compound & symmetry & theory & largest local moment [μ_B] & saturation magnetic polarisation Js [T] & magnitude of the spin polarisation of the Fermi-level density of states [%] & energy of the lowest non-ferromagnetic order relative to the ferromagnetic state [meV per magnetic atom] & expt. \\
\hline
Fe2TiAl & P4/mmm, tetragonal & r²SCAN & 1.97 & 0.00 & 0.0 & -71 & Fe2TiAl (phase not stated): saturation moment per atom 0.0275 μB (4.2 K) \\